{"formula": "SrSi2", "sg": "Fddd", "xc": "PBE+D3(BJ)", "remark": "doubtful", "density of states within about 0.4 eV of the Fermi energy [states/eV per atom]": 0.295}
{"formula": "TiTaAl2", "sg": "C2/m", "xc": "DFT (LDA)", "density of states within about 0.4 eV of the Fermi energy [states/eV per atom]": 0.606}
{"formula": "YScB4", "sg": "Pmmm", "xc": "DFT (PBEsol)", "density of states within about 0.4 eV of the Fermi energy [states/eV per atom]": 0.323, "enthalpy of mixing ΔH_mix from the P6/mmm end members ScB2 and YB2 [meV atom⁻¹]": 29.23}
{"formula": "PtPdGe2", "sg": "Pmn2_1", "xc": "DFT (PBEsol)", "density of states within about 0.4 eV of the Fermi energy [states/eV per atom]": 0.288}
{"formula": "TiGaAl", "sg": "I4_1md", "case": "neutral Ti antisite on the Al site (next to 2 Al, 6 Ga and 4 Ti), 24-atom host supercell", "xc": "DFT (PBE)", "density of states within about 0.4 eV of the Fermi energy [states/eV per atom]": 0.513}
{"formula": "BiSbMnFeO6", "sg": "R3", "xc": "MS2", "remark": "doubtful: the run may have ended in a false, metastable or unconverged electronic or spin state", "density of states within about 0.4 eV of the Fermi energy [states/eV per atom]": 0.435, "spin polarisation in the vicinity of the Fermi level [%]": -20.53, "highest spin magnetic moment among all atomic sites [μB]": 3.054}
{"formula": "HfRu2IrO8", "sg": "Pmmm", "xc": "DFT (PBEsol)", "density of states within about 0.4 eV of the Fermi energy [states/eV per atom]": 0.574}
{"formula": "ordered Zn0.5Cd0.5O", "sg": "P4/mmm", "xc": "PBE+D3(BJ)", "density of states within about 0.4 eV of the Fermi energy [states/eV per atom]": 0.040}
{"formula": "Ti4TaNbRu6", "sg": "I4mm", "case": "neutral Ta-on-Ti antisite (site 3 of 4), 24-atom cell", "xc": "DFT (PBE)", "remark": "doubtful", "density of states within about 0.4 eV of the Fermi energy [states/eV per atom]": 0.739}
{"formula": "Ge2SbAuTe5", "sg": "P3m1", "xc": "rVV10", "density of states within about 0.4 eV of the Fermi energy [states/eV per atom]": 0.534}
{"formula": "PtPdSi2", "sg": "Pmn2_1", "xc": "DFT (PBE)", "density of states within about 0.4 eV of the Fermi energy [states/eV per atom]": 0.269}
{"formula": "tantalum diselenide", "case": "ultrathin sheet", "xc": "PW91", "remark": "doubtful", "density of states within about 0.4 eV of the Fermi energy [states/eV per atom]": 0.478}
{"formula": "Zr2NbCN2", "sg": "Cm", "xc": "DFT (PBEsol)", "density of states within about 0.4 eV of the Fermi energy [states/eV per atom]": 0.477}
{"formula": "InPbTe2", "sg": "R-3m", "case": "substitutional Sb impurity at the In site, substituted fraction x = 1/7", "xc": "DFT (PBE)", "remark": "doubtful", "density of states within about 0.4 eV of the Fermi energy [states/eV per atom]": 0.413}
{"formula": "MoPt2Si3", "sg": "Pmc21", "case": "Zn substituting for Si (next to 1 Mo, 5 Pt and 2 Si), 1 in 12", "xc": "DFT (PBEsol)", "density of states within about 0.4 eV of the Fermi energy [states/eV per atom]": 0.216}
{"formula": "Li2AuP", "sg": "P-3m1", "case": "ε_biaxial = +1.2%, strain plane (0001) in the ordered-cell basis", "xc": "RPBE+D3", "density of states within about 0.4 eV of the Fermi energy [states/eV per atom]": 0.080}
{"formula": "Ti3HfCN3", "sg": "P4/mmm", "case": "neutral Hf-on-Ti antisite (next to 6 N), 32-atom cell", "xc": "DFT (PBE)", "density of states within about 0.4 eV of the Fermi energy [states/eV per atom]": 0.378}
{"formula": "HgGeSb2", "sg": "R3m", "case": "substitutional Sn impurity at the Sb site (next to 3 Ge and 1 Hg), substituted fraction x = 1/14", "xc": "DFT (r2SCAN)", "density of states within about 0.4 eV of the Fermi energy [states/eV per atom]": 0.303}
{"formula": "MoGeSi", "sg": "I4mm", "case": "neutral Mo antisite on the Ge site, 27-atom host supercell", "xc": "DFT (LDA)", "density of states within about 0.4 eV of the Fermi energy [states/eV per atom]": 0.346}
{"formula": "WTi3Si3Ge", "sg": "Pm", "xc": "DFT (PBE)", "density of states within about 0.4 eV of the Fermi energy [states/eV per atom]": 0.589}
{"formula": "TiGeSi", "sg": "P2", "xc": "DFT (PBE)", "density of states within about 0.4 eV of the Fermi energy [states/eV per atom]": 0.377}
{"formula": "ordered In0.5Ga0.5Sb", "sg": "R3m", "case": "substitutional Te impurity at the Sb site (next to 4 In), dopant: Te, 25%", "xc": "DFT (r2SCAN)", "remark": "doubtful", "density of states within about 0.4 eV of the Fermi energy [states/eV per atom]": 0.327}
{"formula": "TaWS3Se", "sg": "P3m1", "case": "substitutional Nb impurity at the Ta site, dopant: Nb, 25%", "xc": "DFT (r2SCAN)", "density of states within about 0.4 eV of the Fermi energy [states/eV per atom]": 0.334}
{"formula": "Hf5N5O2", "sg": "C2/m", "case": "neutral O monovacancy, 36-atom host supercell", "xc": "DFT (r2SCAN)", "density of states within about 0.4 eV of the Fermi energy [states/eV per atom]": 0.122}